First-principles data

- Ba<sub>5</sub>P<sub>4</sub> [Pnma]: HSE06 hybrid DFT calculated smallest valence-to-conduction band separation at the same k-point 1.72 eV, calculated band-gap energy (incl. SOC) 1.56 eV
- BaAgAuSiTe4 [C2]: r2SCAN+rVV10 calculated smallest valence-to-conduction band separation at the same k-point 0.32 eV, calculated band-gap energy (incl. SOC) 0.23 eV